Formula, System, Theory, Remark, Result
a shorted capacitor of polar (Pca21) ZrO2 (001) between Ti-ended TiN(111) electrodes, "8 cation planes thick, rock-salt TiN strained to fit the film, abrupt single-domain model, polarization counted from cubic fluorite, with 1/2 O removed and 1/2 N added for each outermost cation at its top interface, at the top electrode", RPBE on r2SCAN+rVV10 geometries, "the same calculation in r2SCAN+rVV10 missed its lab check; a band edge is near the Fermi level in r2SCAN+rVV10, so carriers may spill into the film; electrons in the film probably pin an interface's barrier; includes any change in the interface's bonding", change in the interfacial barrier E_C − E_F on ferroelectric switching (P away from minus toward the electrode) 0.69 eV
Pca2_1 Hf0.5Zr0.5O2(001) ferroelectric capacitor with Rh(001) electrodes under short-circuit boundary conditions, "ferroelectric: ordered alloy, 8 cation layers, single domain, electrodes: FCC Rh strained to the ferroelectric, interfaces: abrupt, polarization reference: cubic fluorite", PBEsol on r2SCAN+rVV10 geometries, the same calculation in r2SCAN+rVV10 missed its lab check; the electrode is strained by up to 6.2%; an electrode reconstructed; includes any change in the interface's bonding, change in the interfacial barrier E_C − E_F on ferroelectric switching (P away from minus toward the electrode) -0.65 eV
shorted capacitor of polar (Pca21) Hf0.5Zr0.5O2 (001) on Ti-ended TiN(111) and under Al(111), "8 cation planes thick, ordered alloy, rock-salt TiN and fcc Al strained to fit the film, abrupt single-domain model, polarization counted from cubic fluorite, at the top electrode", TASK on r2SCAN+rVV10 geometries, the same calculation in r2SCAN+rVV10 missed its lab check; the top electrode is strained by up to 6.9%; an electrode reconstructed; includes any change in the interface's bonding, change in the interfacial barrier E_C − E_F on ferroelectric switching (P away from minus toward the electrode) -0.56 eV
a shorted capacitor of polar (Pca21) Hf0.5Zr0.5O2 (001) between W(110) electrodes, "8 cation planes thick, ordered alloy, at -2% biaxial strain, bcc W strained to fit the film, abrupt single-domain model, polarization counted from cubic fluorite", r2SCAN+rVV10, this method missed its lab check; includes any change in the interface's bonding, change in the interfacial barrier E_C − E_F on ferroelectric switching (P away from minus toward the electrode) -0.39 eV; screening length λ_eff -0.027 Å
"capacitor stack at 0 V (film: wurtzite Ga0.67Sc0.33N (0001), both electrodes: Ti-terminated TiB2 (0001))", "8-cation-plane film, minority cations ordered in zigzag chains, AlB2-prototype TiB2 strained to the film's in-plane lattice, single domain", RPBE on r2SCAN+rVV10 geometries, "the same calculation in r2SCAN+rVV10 missed its lab check; the electrode is strained by up to 5.3%; an interface reacted; rough, as the potential in the film isn't linear; includes any change in the interface's bonding", change in the interfacial barrier E_C − E_F on ferroelectric switching (P away from minus toward the electrode) -0.34 eV
a shorted capacitor of wurtzite Al0.86B0.14N (0001) between N-ended MoN(0001) electrodes, "8 cation planes thick, ordered alloy with zigzag chains of the rarer cation, NiAs-type MoN strained to fit the film, abrupt single-domain model", TASK on r2SCAN+rVV10 geometries, the same calculation in r2SCAN+rVV10 missed its lab check; the electrode is strained by up to 6.4%; an electrode reconstructed; sensitive to spin; includes any change in the interface's bonding, change in the interfacial barrier E_C − E_F on ferroelectric switching (P away from minus toward the electrode) 1.58 eV
a shorted capacitor of polar (Pca21) Hf0.5Zr0.5O2 (111) between Ir(111) electrodes, "6 cation planes thick, ordered alloy, fcc Ir strained to fit the film, abrupt single-domain model, polarization counted from cubic fluorite, with 1 O removed for each outermost cation at its top interface, at the top electrode", PBEsol on r2SCAN+rVV10 geometries, the same calculation in r2SCAN+rVV10 missed its lab check; includes any change in the interface's bonding, change in the interfacial barrier E_C − E_F on ferroelectric switching (P away from minus toward the electrode) 0.25 eV
short-circuited TaN(111)/Hf0.5Zr0.5O2(001)/TaN(111) capacitor with a polar Pca2_1 film and Ta-terminated electrodes, "8 cation planes thick, ordered alloy, rock-salt TaN strained to fit the film, abrupt single-domain model, polarization counted from cubic fluorite, with 1/2 F added for each outermost cation at its top interface, at the bottom electrode", TASK on r2SCAN+rVV10 geometries, the same calculation in r2SCAN+rVV10 missed its lab check; an electrode reconstructed; includes any change in the interface's bonding, change in the interfacial barrier E_C − E_F on ferroelectric switching (P away from minus toward the electrode) -0.86 eV
a shorted capacitor of tetragonal (P4mm) KNbO3 (001) between Ru-ended RuAl(001) electrodes, "16 cation planes thick, ending in NbO2 below and KO above, CsCl-type RuAl strained to fit the film, abrupt single-domain model, at the bottom electrode", PBEsol on r2SCAN+rVV10 geometries, "the same calculation in r2SCAN+rVV10 missed its lab check; the electrode is strained by up to 5.8%; sensitive to the k-mesh; carriers spilled into the film in r2SCAN+rVV10, so barriers and fields reflect a pinned band edge, not the interface; includes any change in the interface's bonding", change in the interfacial barrier E_C − E_F on ferroelectric switching (P away from minus toward the electrode) 0.74 eV
(001)-oriented polar orthorhombic Hf0.5Zr0.5O2 (space group Pca2_1) between short-circuited (110)-oriented molybdenum electrodes, "8 cation planes thick, ordered alloy, bcc Mo strained to fit the film, single domain, polarization counted from cubic fluorite, with In in place of all the outermost cations and 1/2 O removed for each outermost cation at its top interface, at the top electrode", PBEsol on r2SCAN+rVV10 geometries, the same calculation in r2SCAN+rVV10 missed its lab check; an interface reacted; includes any change in the interface's bonding, change in the interfacial barrier E_C − E_F on ferroelectric switching (P away from minus toward the electrode) 0.92 eV
a shorted capacitor of tetragonal (P4mm) PbZr0.5Ti0.5O3 (001) between Ir(001) electrodes, "17 cation planes thick, ending in PbO, ordered alloy, fcc Ir strained to fit the film, abrupt single-domain model", r2SCAN+rVV10, this method missed its lab check; includes any change in the interface's bonding, change in the interfacial barrier E_C − E_F on ferroelectric switching (P away from minus toward the electrode) -0.11 eV; screening length λ_eff -0.006 Å
Pca2_1 Hf0.5Zr0.5O2(111) ferroelectric capacitor with Pt(111) electrodes under short-circuit boundary conditions, "6 cation planes thick, ordered alloy, fcc Pt strained to fit the film, abrupt single-domain model, polarization counted from cubic fluorite, with La in place of all the outermost cations and 1/2 O removed for each outermost cation at its top interface, at the bottom electrode", LDA on r2SCAN+rVV10 geometries, the same calculation in r2SCAN+rVV10 missed its lab check; an electrode reconstructed; includes any change in the interface's bonding, change in the interfacial barrier E_C − E_F on ferroelectric switching (P away from minus toward the electrode) 0.10 eV